Computed values

At the harmonic transition-state theory on rev-vdW-DF2 level, the loss of one H atom from adsorbed CHCHC to the Rh(111) surface, leaving CCHC* and H*, at a CH₃C precoverage of 4.0 per nm² (1.01 nm² cell) (remark: this method missed its lab check on clean surfaces' barriers) shows a log10(k_1/s⁻¹), forward step, T = 200 °C of 7.1, a log10(k_1/s⁻¹), forward step, T = 300 °C of 8.2, a log10(k_1/s⁻¹), forward step, T = 400 °C of 8.9 and a log10 of the reverse rate coefficient in s⁻¹ per surface site at 300 °C, for unit coverages of the reacting species of 7.8. According to harmonic transition-state theory on rev-vdW-DF2, *Co(NO) → *Co + *NO on Co(0001) (remark: this method missed its lab check on barriers; a ligand is bound by another atom than usual) has a log10(k_1/s⁻¹), forward step, T = 200 °C of 10.7, a log10(k_1/s⁻¹), forward step, T = 300 °C of 11.1 and a log10(k_1/s⁻¹), forward step, T = 400 °C of 11.4. According to harmonic transition-state theory on optB88-vdW//rev-vdW-DF2, the reaction Ru(CH2CHCHCH2)(PhEt)* → Ru(CH2CHCHCH)(PhEt)* + H* on Ru(0001) (PhEt: ethylbenzene) (remark: the same calculation in rev-vdW-DF2 missed its lab check on barriers) has a log10(k_1/s⁻¹), forward step, T = 200 °C of 7.7, a log10(k_1/s⁻¹), forward step, T = 300 °C of 8.5, a log10(k_1/s⁻¹), forward step, T = 400 °C of 9.1, a log10 of the reverse rate coefficient in s⁻¹ per surface site at 300 °C, for unit coverages of the reacting species of 0.2 and a log10 of the reaction probability per gas-surface collision at 300 °C of 0.0. At the harmonic transition-state theory on rev-vdW-DF2 level, the reaction SiCl* → Cl* + Si* on Si-terminated ZrSi2(021) (axes c < a < b) (remark: this method missed its lab check on barriers) shows a log10(k_1/s⁻¹), forward step, T = 200 °C of 5.8, a log10(k_1/s⁻¹), forward step, T = 300 °C of 7.0, a log10(k_1/s⁻¹), forward step, T = 400 °C of 7.8 and a log10 of the reverse rate coefficient in s⁻¹ per surface site at 300 °C, for unit coverages of the reacting species of 3.8. At the harmonic transition-state theory on optB88-vdW//rev-vdW-DF2 level, the reaction NO* → N* + O* on Cu(111) (remark: the same calculation in rev-vdW-DF2 missed its lab check on barriers) shows a log10(k_1/s⁻¹), forward step, T = 200 °C of -3.3, a log10(k_1/s⁻¹), forward step, T = 300 °C of -0.6, a log10(k_1/s⁻¹), forward step, T = 400 °C of 1.3 and a log10 of the reverse rate coefficient in s⁻¹ per surface site at 300 °C, for unit coverages of the reacting species of -1.4. At the harmonic transition-state theory on RPBE//rev-vdW-DF2 level, the surface reaction Al(CH₃)₂Cl(ads) + RuCl₂(CO)₃(ads) → Al(CH₃)₂Cl₂(ads) + RuCl(CO)₃(ads) on Al-terminated RuAl(100) (remark: close to its periodic image, so may depend on the cell's size; no saddle, as the path falls straight to the products) shows a log10 of the forward rate constant in s⁻¹ at 200 °C, per site at unit coverages of 7.6, a log10 of the forward rate constant in s⁻¹ at 300 °C, per site at unit coverages of 8.4, a log10 of the forward rate constant in s⁻¹ at 400 °C, per site at unit coverages of 8.9 and a log10 of the reverse rate coefficient in s⁻¹ per surface site at 300 °C, for unit coverages of the reacting species of 8.7. According to harmonic transition-state theory on r2SCAN+rVV10//rev-vdW-DF2, breakdown of W(CH₃)₅ already adsorbed on tungsten (110) into W(CH₃)₄* and CH₃* (remark: the same calculation in rev-vdW-DF2 missed its lab check on barriers; no saddle, as the path falls straight to the products) has a log10(k_1/s⁻¹), forward step, T = 200 °C of 12.6, a log10(k_1/s⁻¹), forward step, T = 300 °C of 12.6, a log10(k_1/s⁻¹), forward step, T = 400 °C of 12.7 and a log10 of the reverse rate coefficient in s⁻¹ per surface site at 300 °C, for unit coverages of the reacting species of 4.3. At the harmonic transition-state theory on RPBE//rev-vdW-DF2 level, the reaction of adsorbed AlH(CH₃)₂ with adsorbed TiBr₄ to give adsorbed AlH(CH₃)₂Br and adsorbed TiBr₃ on Al-terminated γ-TiAl(110) (remark: may include the slab's own magnetism; the barrier may be too low, as DFT didn't follow the whole path) shows a log10 of the forward rate constant in s⁻¹ at 200 °C, per site at unit coverages of -1.6, a log10 of the forward rate constant in s⁻¹ at 300 °C, per site at unit coverages of 0.9 and a log10 of the forward rate constant in s⁻¹ at 400 °C, per site at unit coverages of 2.6. At the harmonic transition-state theory on RPBE//rev-vdW-DF2 level, the reaction Al(CH3CH(CH2)CH3)* + H* → Al* + CH3CH(CH3)CH3* on Al-terminated Al3Ta(110) (remark: a lower minimum lies just before the saddle) shows a log10 of the forward rate constant in s⁻¹ at 200 °C, per site at unit coverages of -1.6, a log10 of the forward rate constant in s⁻¹ at 300 °C, per site at unit coverages of 1.0 and a log10 of the forward rate constant in s⁻¹ at 400 °C, per site at unit coverages of 2.8. At the harmonic transition-state theory on RPBE//rev-vdW-DF2 level, surface decomposition of CHNH₂* to CHNH* + H* on the Si termination of tetragonal-phase MoSi₂(112) (remark: the surface itself rearranges) shows a log10(k_1/s⁻¹), forward step, T = 200 °C of 1.6, a log10(k_1/s⁻¹), forward step, T = 300 °C of 3.5 and a log10(k_1/s⁻¹), forward step, T = 400 °C of 4.8. At the harmonic transition-state theory on optB88-vdW//rev-vdW-DF2 level, Br loss from TaNBr₃* to give TaNBr₂* and Br* on the N-terminated (101̄1) facet of epsilon-TaN (remark: the same calculation in rev-vdW-DF2 missed its lab check on barriers; no saddle was found on the path) shows a log10(k_1/s⁻¹), forward step, T = 200 °C of 13.0, a log10(k_1/s⁻¹), forward step, T = 300 °C of 13.1, a log10(k_1/s⁻¹), forward step, T = 400 °C of 13.1 and a log10 of the reverse rate coefficient in s⁻¹ per surface site at 300 °C, for unit coverages of the reacting species of 7.1. At the harmonic transition-state theory on r2SCAN+rVV10//rev-vdW-DF2 level, the reaction C6H6* → CHCHCHCHCHCH* on Mo(110) (remark: the same calculation in rev-vdW-DF2 missed its lab check on barriers) shows a log10(k_1/s⁻¹), forward step, T = 200 °C of 2.1, a log10(k_1/s⁻¹), forward step, T = 300 °C of 4.0, a log10(k_1/s⁻¹), forward step, T = 400 °C of 5.3, a log₁₀ of the backward rate constant k_b (s⁻¹) at 300 °C of 0.2 and a log10 of the reaction probability per gas-surface collision at 300 °C of 0.0.